β-Si3N4(0001) with 6.0 NH2 and 6.0 NH per nm², band of the rock of CH3 bonded to Si (the lower in wavenumber of 2 such; one mode per cell) at the reacting site after the step N-H* + SiMe3(NMe2) → N-SiMe2(NMe2)* + CH4, 1.5 nm² cell by rev-vdW-DF2 (remark: not checked against measurements; the product may have lower forms) → surface-normal component of the infrared intensity per cell 0.0 km/mol
the gas-phase silylation BBr3 + SiH2Cl2 → BBr2SiHCl2 + HBr by ωB97X-D3(BJ) → internuclear separation of the reacting B–Br bond in the first reactant 1.89 Å, Mayer bond order of the first reactant's reacting boron–bromine bond 1.38, Hirshfeld charge of B in the first reactant 0.09 e, length of the reacting H–Si bond in the second reactant 1.47 Å, MBO(H–Si) for the reacting bond in the second reactant 0.94
tetragonal (P42/nmc) HfO2 with Y on 9.38% of the cation sites and P on 9.38% of the cation sites, stress-free, one quasi-random Hf26Y3P3O64 cell by HSE06 on r²SCAN+rVV10 geometries (remark: not checked against measurements; the tetragonal cell is distorted, and is tetragonal only on average) → theoretical bandgap energy (counting any defect levels) 5.99 eV
wurtzite GaN (space group P6_3mc), manganese-calcium pair (Mn_Ga–Ca_Ga), charge 0, spin 3/2, about Cs symmetry, nucleus: Ga with 4 N at 1.92 to 1.97 Å, 3.23 Å from the atom with the most spin, mean of 2 alike by PBEsol on HSE06 geometries (remark: the sign means little, as η is near 1) → CQ(⁶⁹Ga) 15.8 MHz
tetragonal SrTiO3 (space group I4/mcm), chromium atom occupying a titanium lattice site (Cr_Ti), charge 0, spin 1, about C1 symmetry, nucleus: Cr with 6 O at 1.80 to 2.01 Å, part of the defect and with the most spin by PBEsol on HSE06 geometries (remark: not checked against measurements; some of the distortion may be the host's own) → chromium-53 nuclear quadrupole coupling constant (NQCC) 20.6 MHz
surface obtained by adding 7.6 S atoms per nm² to bare Mo(100), recoil ejection of Mo from the surface, kick along the outward normal to the Mo atom, which has 9 Mo-Mo and 4 Mo-S bonds to the surface and lies 1.25 Å below the highest atom, 0.79 nm² cell at 0 K, one trajectory after a recoil of 8.432 eV by r²SCAN molecular dynamics → surface-normal KE of Mo (t = 14.14 fs) 7.41 eV, surface-normal KE of Mo (t = 26.44 fs) 5.63 eV, surface-normal KE of Mo (t = 43.42 fs) 4.42 eV, surface-normal KE of Mo (t = 62.4 fs) 3.47 eV, surface-normal KE of Mo (t = 80.4 fs) 2.60 eV, surface-normal KE of Mo (t = 105.36 fs) 1.72 eV
clean monoclinic HfO2(001) surface, surface Hf atom (bonded to 5 O, and to P of the adsorbate; 0.9 Å below the adsorbate-free surface's top heavy atom) beside intact adsorbed PH3, coverage 0.95 per nm² by HSE06 ΔSCF on r²SCAN+rVV10 geometries (remark: its lab check passed, but had no case like this; the surface is metastable, as it has a lower form; less sure for a transition metal in a compound) → Hf 4f7/2 chemical shift referenced to the substrate's own Hf 4f7/2 line -0.05 eV
bare Ta(110), ordered monolayer of the sulfonic acid C12H26O3S (R-SO3H → RSO3* + ½ H2, R = dodecyl), 4.35 molecules per nm², 1 per cell by BEEF-vdW on rev-vdW-DF2 geometries (remark: not checked against measurements) → reaction energy per molecule relative to the uncoated surface and gas-phase molecules (negative = favorable) -3.02 eV, work function Φ of the uncoated substrate 5.01 eV
amorphous-phase InGaZnO4, reaction In-O + H2S → In-SH + H-O of one molecule with one In-O bond, at one 2.09 Å bond picked for a low transition state, with the attacked In bonded to 5 O, and the leaving O to 1 Zn and 2 In at angles of 93° and 132° to the bond, with the molecule beside it, before it reacts by r²SCAN+rVV10 (remark: a learned potential made the glass; other bonds change too) → In–O distance for the scissile bond (attacked to departing atom) 3.64 Å, In–S distance (attacked atom to the molecule's S) 2.64 Å, d(S_molecule–H_transferred) 1.34 Å, interatomic distance between the departing O and the migrating H 2.02 Å
bimolecular gas-phase exchange AlH2(C2H5) + BH3 → AlH3 + BH2CH2CH3 by collision theory for hard spheres 5 Å across (remark: not checked against measurements; no saddle was found, and the real rate may be far lower; the pair may be trapped as a complex) → upper limit to log₁₀ k at 100 °C (high-pressure limit, k in cm³ molecule⁻¹ s⁻¹) -9.2, upper limit to log₁₀ k at 200 °C (high-pressure limit, k in cm³ molecule⁻¹ s⁻¹) -9.1, upper limit to log₁₀ k at 300 °C (high-pressure limit, k in cm³ molecule⁻¹ s⁻¹) -9.1, upper limit to log₁₀ k at 400 °C (high-pressure limit, k in cm³ molecule⁻¹ s⁻¹) -9.1
amorphous InGaZnO_x (In/Ga/Zn molar ratio 2/3/1), In atom (neighbours O at 2.07, 2.12, 2.20 and 2.23 Å; H at 1.78 Å; nearest metal Ga at 3.02 Å; 1.78 Å from the defect) at an O vacancy with one H 2.6 Å away (charge -1; as H on metal; the missing O was bonded to 3 In; the metals nearest to the vacant site are In at 1.5 Å, In at 2.0 Å, In at 2.3 Å, Ga at 3.1 Å and Zn at 3.2 Å) by HSE06 on r²SCAN geometries (remark: such values missed their lab check, which had only other elements; a learned potential made the glass; metals trap two of the electrons, and in HSE06 such forms are almost never as stable as charge +1) → indium-115 quadrupolar coupling C_Q -355 MHz, asymmetry parameter of the nuclear quadrupole interaction 0.46
solid Fe(C19H33)(C5H5) (C19H33 has SMILES CCCCCCCCCCCCCCc1ccc[cH-]1), molecular crystal, space group C2/c, 4 formula units per primitive cell by PBE0-D4//rev-vdW-DF2 (remark: the same calculation in rev-vdW-DF2 missed its lab check on differences between like compounds) → static sublimation energy without vibrational contributions 156.2 kJ/mol, sublimation enthalpy at 298 K, estimated as the static lattice energy magnitude minus 2RT 151.2 kJ/mol, change in D4 dispersion energy on sublimation (static, gas minus crystal) 178.8 kJ/mol
HfC (hafnium carbide) (space group Fm-3m), vacancy-assisted silicon migration, on Hf's site, paired with a vacancy of Hf by optB86b-vdW on r²SCAN geometries (remark: the same calculation in r2SCAN missed its lab check; a lower path may be missing) → Q at fixed vacancy concentration 2.19 eV
Ti2CN (space group I41/amd), Ni migration by the vacancy mechanism, an ordered alloy, on Ti's site, paired with a vacancy of Ti by r2SCAN (remark: not checked against measurements; activation energies built on it missed their lab check) → migration barrier Em (∥ [010]) 3.53 eV, upper bound on the 3D migration barrier 3.58 eV, E_saddle,max (solute hops) − E_min (solute–vacancy pair) 1.43 eV
SiHI2 on the Si-terminated (110) surface of Mo3Si precovered with 14.8 F/nm², 1.35 nm² cell by r²SCAN+rVV10//rev-vdW-DF2 (remark: the same calculation in rev-vdW-DF2 missed its lab check on clean surfaces; the surface itself rearranges; the layer rearranges into a higher form than its reference, and a lower one may exist; an adsorbed state may be short-lived; the layer has a lower arrangement that the search missed; may include a further rebuilding of the surface) → adsorption energy penalty vs. the clean surface (positive = weaker binding) 1.61 eV
θ-Al2O3 (space group C2/m), silicon-silicon pair (Si_Al–Si_Al), charge +1, spin 1/2, on the Al site with 4 O at a mean 1.77 Å and the Al site with 4 O at a mean 1.77 Å, about Cs symmetry, nucleus: Al with 6 O at 1.86 to 2.06 Å, 3.43 Å from the atom with the most spin, mean of 2 alike by DD-PBE0 on HSE06 geometries (remark: this charge is never the stable one) → ²⁷Al quadrupolar coupling constant 3.76 MHz, net spin within the atom's Voronoi cell 0.006 electrons
zirconium-doped rutile GeO2 (P42/mnm), 2.08% Ge-site substitution, 7.5×10²⁰ cm⁻³, periodic array of neutral dopants, at the undoped r2SCAN lattice, no spin-orbit coupling by r2SCAN (remark: not checked against measurements) → mean energy of the lowest Zr d level in the conduction band above the valence band edge 4.33 eV, E_min(Zr d, CB) − E_VBM 4.24 eV, maximum energy of the lowest Zr d-derived band within the conduction band above E_VBM 4.37 eV, occupation of the lowest Zr d level in the conduction band 0.0 %, share on Zr of the lowest Zr d level in the conduction band 63 %
Se substituting for Cu at the Σ5 (210)[001] symmetric tilt grain boundary in fcc Cu, one Se atom per 0.14 nm² of boundary, pulled along its normal at 0 K with the lateral lattice held, 30-site bicrystal 3.6 Å across at its narrowest with boundaries 12 Å apart, strain counted from the clean bicrystal's length by r2SCAN → Cu–Cu separation of the most stretched neighbour pair at 0% strain 2.86 Å, largest void radius at 0% strain (measured to the nearest nucleus) 2.1 Å
the aqueous oxidation of the Si-Si bond of Si(OH)F-Si on an edge of a ten-atom cage cut from silicon and capped with H, as on a (100) face (a cluster model of silicon) by H2O2 with HF, 3 further explicit waters, etchant at 1 mol/L, its parts already together, multistep oxidation by LC-ωPBE-D3(BJ)/SMD//B3LYP-D4 (remark: this method missed its lab check) → relative Gibbs energy of the pre-reactive complex (25 °C, separated reactants as zero) 25.1 kJ/mol, first transition-state free energy with respect to infinitely separated reactants (silicon–oxygen bond formation and hydrogen transfer, 25 °C) 52.0 kJ/mol, relative Gibbs energy of the intermediate adduct (25 °C, separated reactants taken as zero) 44.8 kJ/mol, free energy of the second transition state (Si–O bond forming, Si–Si and O–O bonds breaking, hydrogen transfer) with respect to the isolated reactants at 25 °C 75.4 kJ/mol, G(product complex) − G(separated reactants) at 25 °C -498.2 kJ/mol
clean NiSi(010) slab (Miller indices referred to the Pnma cell with b shortest), surface Ni atom (bonded to 6 Si, and to Hf of the adsorbate; 1.3 Å below the adsorbate-free surface's top heavy atom; one of 2 alike) beside reacted HfI4 (split into HfI2 (on Ni and Si), I (on Ni) and I (on Si)), coverage 0.89 per nm² by PBEsol ΔSCF on r²SCAN+rVV10 geometries (remark: its lab check passed, but had no case like this; the thin slab distorts; the surface is metastable, as it has a lower form; other products may be lower) → Ni 2p3/2 chemical shift referenced to the substrate's own Ni 2p3/2 line -0.52 eV
adsorbed Ni atom on the Si-terminated NiSi2(111) surface precovered with 5.2 CH3/nm², 1.15 nm² cell by rev-vdW-DF2 → shortest Ni–Si bond length between adsorbate and surface 2.21 Å, d_min(Ni_ads-Ni_surf) 2.57 Å
the aqueous cleavage of the Sn-N bond of SnF3-NHSn(OH)3 (a cluster model of the oxidised surface of a nitride of Sn) by F⁻, 3 further explicit waters, etchant at 1 mol/L, a path on which the metal first binds the new group by LC-ωPBE-D3(BJ)/SMD//B3LYP-D4 (remark: this method missed its lab check; a lower path may exist; the metal has fewer neighbors than in many solids, so may react far more easily than its film; the metal may hold too few waters; ωB97M-V's barriers on metals are below measured ones; forms with a further bridge, which can be much lower, were left out) → Gibbs energy of activation at 25 °C taken as the largest increase from the reactants or any preceding minimum 114.3 kJ/mol, log₁₀(k_TST/s⁻¹) per bond (25 °C, [etchant] = 1 M) -7.2
an O vacancy with added S near the interface of amorphous HfO2 on amorphous In3GaZn2O8, 0.5 Å into the amorphous In3GaZn2O8 from interface 1 by HISS (remark: one site in one model; shallow levels aren't counted; includes a wider rearrangement of the stack; a more oxidized form may be more stable; a charge that is stable in HSE06 wasn't tried in r2SCAN) → thermodynamically stable charge state with EF at the valence band maximum of amorphous In3GaZn2O8 6 e
gaseous BFBr2, name: dibromofluoroborane by binary-encounter-Bethe (BEB) theory on G0W0 levels//ωB97X-D3(BJ) (remark: not checked against measurements) → electron-impact total ionization cross section (TICS) at 12 eV 0.187 Å², electron-impact total ionization cross section (TICS) at 15 eV 1.62 Å², electron-impact total ionization cross section (TICS) at 20 eV 4.05 Å², electron-impact total ionization cross section (TICS) at 30 eV 7.43 Å², electron-impact total ionization cross section (TICS) at 50 eV 10.1 Å², electron-impact total ionization cross section (TICS) at 70 eV 10.5 Å²
a-In-Zn-O (cation ratio In:Zn = 1:5), Zn atom (neighbours O at 1.88, 2.03 and 2.20 Å; H at 1.56 Å; nearest metal Zn at 2.59 Å; 1.56 Å from the defect) at an O vacancy holding one H (charge -1; as H on metal; the missing O was bonded to 1 In and 3 Zn; nearest metals Zn at 1.6 Å, Zn at 1.9 Å, In at 2.1 Å, Zn at 2.5 Å and Zn at 3.1 Å) by LAK on r²SCAN geometries (remark: such values missed their lab check; a learned potential made the glass; it may ionize in a larger cell; metals trap two of the electrons, and in HSE06 such forms are almost never as stable as charge +1; the sign means little, as η is near 1) → ⁶⁷Zn NMR quadrupolar coupling parameter C_Q 36.7 MHz, asymmetry parameter of the nuclear quadrupole interaction 0.98
•N≡Ga2Al dangling bond with an added H, near the interface of Si3N4 on polar-face Al0.25Ga0.75N, 1.1 Å into the Al0.25Ga0.75N from interface 2, the N face, (000-1), of Al0.25Ga0.75N against Si3N4 by r2SCAN (remark: one site in one model; a lower structure may be missing; not checked against measurements) → E_bind of H (isolated-atom reference, positive = stable against loss of the atom), same charge 0 with and without the atom 4.81 eV, H BE w.r.t. isolated atom (Fermi level at Al0.25Ga0.75N VB maximum, positive = bound) 4.81 eV, H binding energy Eb (free-atom reference, positive if bound, EF at Al0.25Ga0.75N midgap) 4.44 eV, energy released on binding a free H atom with the Fermi level at the bottom of the Al0.25Ga0.75N conduction band 2.99 eV
the reaction SiI3N(C(CH3)(NCH3))(CH3)* → SiI2N(C(CH3)(NCH3))(CH3)* + I* on Co/Si-terminated CoSi2(110) by rev-vdW-DF2 (remark: the saddle has no imaginary mode on a rigid slab; DFT didn't follow the whole path) → length of the breaking Si-I bond in the transition state 2.55 Å, net adsorbate charge at the transition state from Bader analysis -1.14 e, ZPE(TS) − ZPE(reactant state) -0.01 eV
rutile (TiO2), palladium atom occupying a titanium lattice site (Pd_Ti), charge +2, spin 1, about Cs symmetry, nucleus: O with 1 Pd at 1.94 Å and 2 Ti at 2.14 to 2.18 Å, with the most spin, mean of 2 alike by HSE06 (remark: a lower, rearranged state exists) → isotropic ¹⁷O hyperfine constant A_iso -27.5 MHz, electron–nuclear dipolar coupling constant T for ¹⁷O (A∥ = A_iso + 2T) -61.8 MHz, electric quadrupole interaction constant eQV_zz/h of O-17 -10.9 MHz, nuclear quadrupole coupling asymmetry η 0.82, net spin within the atom's Voronoi cell 0.831 electrons, PAW-sphere s spin population of the atom 0.013 electrons
aqueous cleavage of the Si-Si bond of SiHF-Si on an edge of a ten-atom cage cut from silicon and capped with H, as on a (100) face (a cluster model of silicon) by acid hydrolysis with H3O⁺, 3 further explicit waters, etchant at 1 mol/L, a second alternative to the lowest path found, associative path by LC-ωPBE-D3(BJ)/SMD//B3LYP-D4 (remark: this method missed its lab check; rough, as a constrained structure stands in for a saddle; probably too high, as the hydronium must stay beside the bond) → Gibbs energy of activation at 25 °C taken as the largest increase from the reactants or any preceding minimum 174.7 kJ/mol
diamond-cubic Ge, vanadium interstitial, at the measured lattice, charge +1, spin 2, about Td symmetry, nucleus: Ge with 4 Ge at 2.45 to 2.51 Å and 1 V at 2.85 Å, 2.85 Å from the atom with the most spin, mean of 6 alike by PBEsol on HSE06 geometries (remark: not a gapped ground state in this method; the isotropic part lacks core polarization) → ⁷³Ge isotropic HF parameter a -1.78 MHz, ⁷³Ge axial hyperfine parameter b (defined by A∥ = a + 2b) -0.93 MHz
gas-phase ion-pair formation e⁻ + RhH(chd) → RhH⁻ + chd⁺ + e⁻, chd: 1,3-cyclohexadiene by CCSD(T)//ωB97X-D3(BJ) (remark: not checked against measurements; some of this molecule's thresholds have a large triples correction; spin-contaminated) → 0 K thermochemical limit for the reaction 9.63 eV
α-cristobalite SiO2(101) with 4.9 single silanols per nm², reaction O-SiH2(SiH3)* + NH3 → O-SiH2(NH2)* + SiH4 (co-reactant's ligand exchange; following O-H* + Si3H8 → O-SiH2(SiH3)* + SiH4; the grafted Si is bonded to one O of the surface), 1.63 nm² cell by r²SCAN+rVV10 → TS bond length of the new H-Si bond 2.55 Å, TS bond length of the new Si-N bond 1.85 Å, TS bond length of the scissile N-H bond 1.04 Å, Si-Si distance at the transition state (a bond that the reaction breaks) 3.16 Å